DFT results

We ran optB88-vdW//rev-vdW-DF2 on the reaction Ru(cymene)(tmm)* + O* → Ru(cyclo[C(CH(CH3)2)CHCHC(CH2)CHCH])(tmm)* + OH* on Ru(0001) precovered with 7.5 O per nm² (1.59 nm² cell, cymene: p-cymene, tmm: trimethylenemethane) (remark: the same calculation in rev-vdW-DF2 missed its lab check on clean surfaces' barriers) and found that its activation barrier from the separately adsorbed reactants is 1.54 eV.
When Si2H6* + Br* → SiH3SiH2* + HBr* on Si-terminated tetragonal WSi2(112) at a precoverage of 6.4 Br/nm² (1.24 nm² of surface per periodic cell) is calculated with r2SCAN+rVV10//rev-vdW-DF2 (remark: the same calculation in rev-vdW-DF2 missed its lab check on clean surfaces' barriers; the surface itself rearranges; the layer rearranges into a higher form than its reference, and a lower one may exist; the layer has a lower arrangement that the search missed), the activation barrier from the separately adsorbed reactants is 2.17 eV.
We ran r2SCAN+rVV10//rev-vdW-DF2 on the reaction NiCl2* + Si* → NiCl* + SiCl* on Ni/Si-terminated NiSi(010) (axes b < a < c) (remark: the same calculation in rev-vdW-DF2 missed its lab check; the barrier may be too low, as DFT didn't follow the whole path) and found that its activation barrier from the separately adsorbed reactants is 0.46 eV.
We ran rev-vdW-DF2 on the reaction TaBr5* + H* → TaBr4* + HBr* on Al-terminated Al3Ta(110) precovered with 17.2 H per nm² (1.4 nm² cell) (remark: this method missed its lab check on clean surfaces' barriers; the surface itself rearranges; the layer rearranges into a higher form than its reference, and a lower one may exist; it may split as it lands; the barrier may be too high, as the path starts above the reactants' lowest state; close to its periodic image, so may depend on the cell's size; the search may have missed a lower arrangement of the layer; may include a further rebuilding of the surface; the path's real top is probably higher; only an estimate, as no saddle converged) and found that its activation barrier from the separately adsorbed reactants is 3.46 eV.
When the reaction Mo(PhEt)2* + O* → Mo(PhEt)* + cyclo[C(CH2CH3)CHCH(O)CHCHCH]* on Mo(111) (PhEt: ethylbenzene) is calculated with rev-vdW-DF2 (remark: this method missed its lab check; an adsorbate's ring lies on the surface, and has nearly left its metal; the barrier may be far too high, as the path may not begin at the reactant's lowest pose; only an estimate, as no saddle converged), the activation barrier from the separately adsorbed reactants is 0.53 eV.
When the reaction ZrF4* + AlI3* → AlFI3* + ZrF3* on D0₂₃-structured ZrAl3(110) with Al termination is calculated with r2SCAN+rVV10//rev-vdW-DF2 (remark: the same calculation in rev-vdW-DF2 missed its lab check; close to its periodic image, so may depend on the cell's size; further bonds break past the saddle; the top lies below the separated reactants or products), the activation barrier from the separately adsorbed reactants is 1.33 eV.
When the reaction Rh(MeCp)(chd)* + O* → Rh(cyclo[CH2CHCHCHCHCH])(MeCp)* + OH* on Rh(100) (chd: 1,3-cyclohexadiene) is calculated with optB88-vdW//rev-vdW-DF2 (remark: the same calculation in rev-vdW-DF2 missed its lab check; an adsorbed state has a lower form, perhaps behind a barrier; a lower minimum lies just before the saddle; the top lies below the separated reactants or products), the activation barrier from the separately adsorbed reactants is -0.71 eV.
We ran RPBE//rev-vdW-DF2 on the reaction CH2CC(O)O* + O* → CHCC(O)O* + OH* on the Ir(100) surface and found that its activation barrier from the separately adsorbed reactants is 1.23 eV.
We ran RPBE//rev-vdW-DF2 on the reaction Al(CH3)3I* + Cu* → Al(CH3)2I* + Cu(CH3)* on Al/Cu-terminated θ-CuAl2(101) (remark: the saddle is only one stage's, and another may be higher; DFT didn't follow the whole path) and found that its activation barrier from the separately adsorbed reactants is 0.57 eV.
We ran rev-vdW-DF2 on the reaction CuCl* + Al* → AlCl* + Cu* on Al/Cu-terminated η2-CuAl(001) (axes b < c < a) (remark: this method missed its lab check; the saddle is only one stage's, and another may be higher; DFT didn't follow the whole path) and found that its activation barrier from the separately adsorbed reactants is 0.68 eV.
When *RuCl2(CO)3 + *AlH2 → *RuCl(CO)3 + *AlH2Cl on the mixed Al/Ru-terminated RuAl(110) surface is calculated with rev-vdW-DF2 (remark: this method missed its lab check), the activation barrier from the separately adsorbed reactants is 0.80 eV.
We ran r2SCAN+rVV10//rev-vdW-DF2 on the reaction TiCpCl3* + H* → TiCpCl2* + HCl* on Si-terminated C54-TiSi2(111) precovered with 13.9 H per nm² (1.36 nm² cell) (remark: the same calculation in rev-vdW-DF2 missed its lab check on clean surfaces' barriers; the surface itself rearranges; may include a further rebuilding of the surface) and found that its activation barrier from the separately adsorbed reactants is 1.56 eV.
When the reaction H2* + Cl* → HCl* + H* on Ru/Si-terminated CsCl-type RuSi(110) precovered with 8.2 Cl per nm² (0.97 nm² of surface per periodic cell) is calculated with rev-vdW-DF2 (remark: this method missed its lab check on clean surfaces' barriers; the layer rearranges into a higher form than its reference, and a lower one may exist; the surface itself rearranges; the layer has a lower arrangement that the search missed; the search may have missed a lower arrangement of the layer), the activation barrier from the separately adsorbed reactants is 1.00 eV.
We ran RPBE//rev-vdW-DF2 on the reaction CH3OH* + Br* → CH3O* + HBr* on the W(110) surface and found that its activation barrier from the separately adsorbed reactants is 1.47 eV.
We ran optB88-vdW//rev-vdW-DF2 on the reaction N2H4* + F* → NH2NH* + HF* on the Pt(111) surface (remark: the same calculation in rev-vdW-DF2 missed its lab check; a lower minimum lies just before the saddle; the top lies below the separated reactants or products) and found that its activation barrier from the separately adsorbed reactants is -0.44 eV.
We ran r2SCAN+rVV10//rev-vdW-DF2 on the Langmuir–Hinshelwood step MoOCl4* + H* → MoOCl3* + HCl* on H-precovered (14.8 H per nm²), Si-terminated Mo3Si(110) (1.35 nm² of surface per periodic cell) (remark: the same calculation in rev-vdW-DF2 missed its lab check on clean surfaces' barriers; the layer rearranges into a higher form than its reference, and a lower one may exist; it may split as it lands; the barrier may be too high, as the path starts above the reactants' lowest state; the barrier may be too low, as DFT didn't follow the whole path) and found that its activation barrier from the separately adsorbed reactants is 2.09 eV.